Simulation summary

## W2TiMoTe8 (Pmm2, #25), Bi_Ti, 1 out of 4
optB88-vdW results
remark: doubtful: it includes the strain energy of another functional's geometry
substitution energy E_sub: 3.48 eV

## YScSe2 (P4/mmm, #123), P_Se (next to 2 Sc and 4 Y), 1 out of 16
MACE-MPA-0 (machine-learned potential) results
substitution energy E_sub: -0.43 eV

## MoAl5 (P6_322, #182), In_Al (site 2 of 3), 1 out of 30
HSE06 hybrid DFT results
remark: doubtful: it includes the strain energy of another functional's geometry
substitution energy E_sub: 1.18 eV

## NiAu7 (Fm-3m, #225), Pd_Au (next to 10 Au and 2 Ni), 1 out of 28
WC results
remark: doubtful: it includes the strain energy of another functional's geometry
substitution energy E_sub: -0.22 eV

## Cu2ZnGeTe4 (I-42m), Ti substituting for Zn, 1 in 4
vdW-DF2 results
remark: doubtful: it includes the strain energy of another functional's geometry
substitution energy E_sub: -0.33 eV

## BaCu3InS4 (Ama2), Ga substituting for In, 1 in 4
r2SCAN meta-GGA results
substitution energy E_sub: -0.25 eV

## CoPtNiAl3 (P4/mmm), Au substituting for Pt, 1 in 8
r2SCAN meta-GGA results
substitution energy E_sub: 1.47 eV

## Na3HgF6 (R3, #146), Au_Hg, 1 out of 4
DFT (PBEsol) results
substitution energy E_sub: -0.39 eV

## WMoSi2 (P4mm), Ta substituting for Mo, 1 in 8
DFT-LDA results
remark: doubtful: it includes the strain energy of another functional's geometry
substitution energy E_sub: 0.13 eV

## Cu3In (P6_3/mmc, #194), Hg_In, 1 out of 6
DFT (PBEsol) results
substitution energy E_sub: 0.38 eV

## Cr23C6 (Fm-3m), B substituting for C, 1 in 6
DFT-LDA results
remark: doubtful: it includes the strain energy of another functional's geometry
substitution energy E_sub: -0.07 eV

## ZrO2 (P42/nmc), Pt substituting for Zr, 1 in 16
MS-PBEl results
remark: doubtful: it includes the strain energy of another functional's geometry
substitution energy E_sub: 9.99 eV

## Co4Pt5 (I4/mmm, #139), Fe_Pt (next to 8 Co and 4 Pt), 1 out of 15
DFT (PBEsol) results
substitution energy E_sub: -0.28 eV

## PdNiGe (P4/nmm, #129), Mn_Ni, 1 out of 8
vdW-DF results
remark: doubtful: it includes the strain energy of another functional's geometry
substitution energy E_sub: 0.64 eV

## Ag5Cu3 (P4/mmm, #123), Li_Ag (site 2 of 3), 1 out of 20
DFT (PBEsol) results
substitution energy E_sub: -0.44 eV

## V3B2 (P4/mbm, #127), Cd_V (12-fold site), 1 out of 18
r²SCAN+SOC results
substitution energy E_sub: 3.22 eV